First-principles data

Formula  Case  Theory  Remark  Ti 2p3/2 CLS in the initial-state approximation, relative to Ti bonded to 4 Cl in an isolated TiCl4 molecule [eV]
hydroxylated α-Al2O3(0001) surface with 15.3 bridging OH groups per nm²  Ti atom (bonded to 4 Cl, and to 3 O of the surface) of intact adsorbed TiCl4, coverage 0.73 × 10¹⁴ cm⁻²  r²SCAN ΔSCF on r²SCAN+rVV10 geometries  not checked against measurements; less sure for a transition metal in a compound  -1.33
hydroxylated MgO(111), with 13.1 bridging OH per nm²  Ti atom (bonded to 4 Cl, and to O of the surface) of intact adsorbed TiCl4, coverage 1.09 per nm²  r²SCAN ΔSCF on r²SCAN+rVV10 geometries  not checked against measurements; a bond of the surface opens; less sure for a transition metal in a compound  -3.47